Computed values

an independent-particle absorption spectrum (r2SCAN+rVV10, shifted to HSE06's gap) predicts that WSi2P4 in R3m has a birefringence at 589 nm of 0.134, a refractive index at 589 nm of 3.71 and a calculated height of the onset of absorption above the band gap of 0.00 eV.
an independent-particle absorption spectrum (r2SCAN, shifted to HSE06's gap) gives Hg8Sb3O4F15 in P1 a birefringence at 589 nm of 0.515, a refractive index at 589 nm of 1.90 and a calculated height of the onset of absorption above the band gap of 0.00 eV.
an independent-particle absorption spectrum (r2SCAN+rVV10, shifted to HSE06's gap) predicts that ScOBr in Pmmn has a birefringence at 589 nm of 0.187, a refractive index at 589 nm of 1.98 and a calculated height of the onset of absorption above the band gap of 0.30 eV.
an independent-particle absorption spectrum (r2SCAN+rVV10, shifted to HSE06's gap) gives β-GaS in P63/mmc a birefringence at 589 nm of 0.024, a refractive index at 589 nm of 2.62 and a calculated height of the onset of absorption above the band gap of 0.61 eV. Measurements on it find a refractive index of 2.715 (at 633 nm).
an independent-particle absorption spectrum (r2SCAN+rVV10, shifted to HSE06's gap) gives CsZnAs in Cmce a birefringence at 589 nm of 1.534, a refractive index at 589 nm of 3.42 and a calculated height of the onset of absorption above the band gap of 0.10 eV.
an independent-particle absorption spectrum (r2SCAN, shifted to HSE06's gap) gives Ca2P2S6 in P2_1/c a birefringence at 589 nm of 0.070, a refractive index at 589 nm of 2.36 and a calculated height of the onset of absorption above the band gap of 0.13 eV.
an independent-particle absorption spectrum (r2SCAN, shifted to HSE06's gap) gives GaAlSiO4 in Pna21 a birefringence at 589 nm of 0.124, a refractive index at 589 nm of 1.86 and a calculated height of the onset of absorption above the band gap of 0.26 eV.
an independent-particle absorption spectrum (r2SCAN, shifted to HSE06's gap) gives K2In2SiS4 in P2_1 a birefringence at 589 nm of 0.288, a refractive index at 589 nm of 2.58 and a calculated height of the onset of absorption above the band gap of 0.07 eV.